We ran r2SCAN+D3(BJ)-ATM on ScGaO3 (scandium gallium oxide) in Pcca and found that its lowest zone-center optical phonon frequency (negative if imaginary) is 90.19 cm⁻¹, its mean high-frequency relative permittivity is 4.040 and its direction-averaged n(0) is 2.010.